| formula | space group | method | remark | energy of mixing from Fr2AgBiCl6 and Fr2AgBiBr6 in the Fm-3m structure [meV/atom] |
|---|---|---|---|---|
| Fr2AgBiBr5Cl | I4mm | GAM | doubtful: it includes the strain energy of another functional's geometry | 2.785 |
| BiAgFr2Br3Cl3 | Fmm2, No. 42 | r2SCAN meta-GGA | doubtful: the cell and its end members may not have kept one structure | 4.891 |